DFT results

Q: What does r2SCAN+rVV10//rev-vdW-DF2 give for the dissociation of adsorbed Ir(CH2CCH2)(CO)3 to adsorbed Ir(CO)3 and CH2CCH2 on the Ir(111) surface with CH3C preadsorbed at a coverage of 6.2 nm⁻² (cell cross-section 1.61 nm^2) (remark: the same calculation in rev-vdW-DF2 missed its lab check on clean surfaces' barriers; the clean surface's cell may differ in width)?
A: The ETS(covered) − ETS(clean), both relative to the gas phase is 1.43 eV.

Q: What does RPBE//rev-vdW-DF2 give for cleavage of Si3H8* into SiH3SiH2SiH2* and H* on NiSi(111) with Ni/Si termination and 1.9 preadsorbed EtCp per nm² (cell cross-section 1.54 nm^2) (remark: a lower path, on which other bonds change too, may exist; the clean surface's value is doubtful; the clean surface's cell may differ in width)?
A: The ETS(covered) − ETS(clean), both relative to the gas phase is 1.09 eV.

Q: What does RPBE//rev-vdW-DF2 give for the reaction RuO(EtCp)* → Ru(EtCp)* + O* on Ru(10-15) precovered with 11.8 O per nm² (cell cross-section 1.35 nm^2) (remark: the layer rearranges into a higher form than its reference, and a lower one may exist; the search may have missed a lower arrangement of the layer; it binds differently on the clean surface)?
A: The ETS(covered) − ETS(clean), both relative to the gas phase is 3.56 eV.

Task: estimate the optB88-vdW//rev-vdW-DF2 result for the reaction Si2H6* → 2 SiH3* on Si-terminated CoSi2(111) precovered with 2.7 (Cp) per nm² (cell cross-section 1.49 nm^2) (remark: the same calculation in rev-vdW-DF2 missed its lab check on clean surfaces' barriers; the barrier may be far too high, as the path may not begin at the reactant's lowest pose; the layer rearranges into a higher form than its reference, and a lower one may exist; the search may have missed a lower arrangement of the layer; the clean surface's cell may differ in width).
Answer: ETS(covered) − ETS(clean), both relative to the gas phase 0.40 eV

Q: What does RPBE//rev-vdW-DF2 give for the reaction MoH2Cp2* → MoH2(cyclo[CCHCHCHCH])(Cp)* + H* on Mo(321) precovered with 10.8 NH per nm² (1.67 nm² cell) (remark: it binds differently on the clean surface)?
A: The ETS(covered) − ETS(clean), both relative to the gas phase is 4.57 eV.

Q: What does optB88-vdW//rev-vdW-DF2 give for the reaction Ti(N(CH3)2)3(Cp)* → Ti(cyclo[CCHCHCHCH])(N(CH3)2)3* + H* on Si-terminated C54-TiSi2(111) precovered with 8.8 Si per nm² (cell cross-section 1.82 nm^2) (remark: the same calculation in rev-vdW-DF2 missed its lab check on clean surfaces' barriers; the search may have missed a lower arrangement of the layer; the barrier may be too low, as DFT didn't follow the whole path; the clean surface was searched harder than the layer)?
A: The ETS(covered) − ETS(clean), both relative to the gas phase is -0.21 eV.

Task: estimate the r2SCAN+rVV10//rev-vdW-DF2 result for H loss from adsorbed CH3CH(CH3)OH to give CH3CH(CH2)OH* and H* on Rh(111) after preadsorption of 1.9 C5H5 per nm² (cell cross-section 1.57 nm^2) (remark: the same calculation in rev-vdW-DF2 missed its lab check on clean surfaces' barriers; the slab's lower magnetic state isn't used; the clean surface's cell may differ in width).
Answer: ETS(covered) − ETS(clean), both relative to the gas phase 0.19 eV

Task: estimate the optB88-vdW//rev-vdW-DF2 result for the reaction H2* + O* → OH* + H* on Si-terminated Mo3Si(110) precovered with 14.8 O per nm² (cell cross-section 1.35 nm^2) (remark: the same calculation in rev-vdW-DF2 missed its lab check on clean surfaces' barriers; the layer has a lower arrangement that the search missed; the surface itself rearranges).
Answer: ETS(covered) − ETS(clean), both relative to the gas phase -0.59 eV

Task: estimate the optB88-vdW//rev-vdW-DF2 result for the reaction HI* → H* + I* on Al-terminated γ-TiAl(110) precovered with 7.3 I per nm² (cell cross-section 1.37 nm^2) (remark: the same calculation in rev-vdW-DF2 missed its lab check on clean surfaces' barriers; the layer has a lower arrangement that the search missed; the surface itself rearranges; counts from the reactant's rearranged layer; the search may have missed a lower arrangement of the layer; may include a further rebuilding of the surface; the clean surface's value is doubtful).
Answer: ETS(covered) − ETS(clean), both relative to the gas phase 0.33 eV

Q: What does rev-vdW-DF2 give for the elementary step SiH2I2* → SiH2I* + I* on the F-precovered (5.1 per nm²) Si-terminated IrSi(011) surface, axes b < a < c (cell cross-section 1.57 nm^2) (remark: this method missed its lab check on clean surfaces' barriers; the clean surface's value is doubtful)?
A: The ETS(covered) − ETS(clean), both relative to the gas phase is 0.16 eV.

Q: What does rev-vdW-DF2 give for the reaction Si2H6* + Cl* → SiH3SiH2* + HCl* on Si-terminated MnP-type RhSi(011) (axes b < a < c) precovered with 8.8 Cl per nm² (cell cross-section 1.58 nm^2) (remark: this method missed its lab check on clean surfaces' barriers; the clean surface was searched harder than the layer; DFT didn't follow the whole path; it binds differently on the clean surface)?
A: The ETS(covered) − ETS(clean), both relative to the gas phase is 1.05 eV.

Q: What does optB88-vdW//rev-vdW-DF2 give for the reaction Si3H8* → SiH3SiH2* + SiH3* on Si-terminated TaSi2(10-12) precovered with 3.9 N(CH3)2 per nm² (1.53 nm² cell) (remark: the same calculation in rev-vdW-DF2 missed its lab check on clean surfaces' barriers; the surface itself rearranges; the layer rearranges into a higher form than its reference, and a lower one may exist; only an estimate, as no saddle converged; it binds differently on the clean surface; the clean surface's value is doubtful)?
A: The ETS(covered) − ETS(clean), both relative to the gas phase is 1.77 eV.